DFT results

Si(100)-2×1 slab with the dangling bond of every dimer atom saturated by one H, reaction Si-H* + LaCp3 → Si-La(C5H5)2* + CpH (ligand exchange on a hydrogen-ended surface), 1.18 nm² supercell by r2SCAN+rVV10 => newly formed La–Si bond distance in the final state 3.16 Å